At the HSE06@PBE level, a two-dimensional crystal of monoclinic Hf3S5Se in Cm, no. 8 (layer count 1) shows an electron affinity of 4.74 eV.
At the PBE level, cubic Rb2MoAgCl6 in Fm-3m, no. 225 shows a largest spin moment on one atom of 2.864 μB.